Simulation summary

compound & space group & system & theory & remark & result & lab value \\
\hline
PbSe & - & free-standing 2D crystal, biaxially strained in plane by +2.4% & optB88-vdW & - & lowest q = 0 optical phonon frequency ν$_{opt}$ (minus sign if imaginary) -44.72 cm-1 & - \\
trigonal SbBP$_2$ & P3m1, No. 156 & - & PBE+D3(BJ) & - & ΔE$_f$ 0.23 eV per atom & - \\
orthorhombic CoNiCu$_2$ & Pmm2, No. 25 & uniaxial strain ∥ [100]: -1% & DFT-PBE & doubtful & σ$_{uniaxial}$ (tensile > 0) -2.053 GPa & - \\
hexagonal Ni & P6$_3$/mmc, No. 194 & initial structure: P63/mmc & EAM (force field) & - & E − E$_{fcc}$ 10.59 meV atom⁻¹ & - \\
cubic BiCl$_3$ & Pm$\bar{3}$m, No. 221 & - & DFT-PBEsol & doubtful; without LO-TO splitting & top zone-centre optical mode 87 cm-1 & - \\
orthorhombic Zr$_2$TaMoSi$_4$ & Pmm2, No. 25 & - & DFT (r2SCAN) & - & volume 16.8 Å3/atom & - \\
rhombohedral Al$_2$PBr & R$\bar{3}$m, No. 166 & external pressure of 2 GPa & DFT (r2SCAN) & - & calculated bandgap energy 0.00 eV & - \\
hexagonal Li$_6$CS & P$\bar{6}$m2, No. 187 & - & PET-OMat-S (machine-learned potential) & - & volume 12.3 Å3/atom & - \\
orthorhombic ordered MoS$_{0.5}$Se$_{1.5}$ & Imm2, No. 44 & - & DFT (LDA) & - & directionally averaged hole effective mass (harmonic mean) 0.828 mₑ & - \\
gamma-MoC & P$\bar{6}$m2, No. 187 & - & DFT (r2SCAN) & - & ΔE$_f$ -0.22 eV per atom & formation enthalpy -8.4 kJ/mol (simple hexagonal, 298 K) \\
orthorhombic Ni$_2$SiO$_5$ & Cmc2$_1$, No. 36 & - & PBE+U & - & volume 11.7 Å3/atom & - \\
GeSi3 & P3m1 & -3% biaxial strain in the (0001) plane & DFT (r2SCAN) & - & volume 19.6 Å3/atom & - \\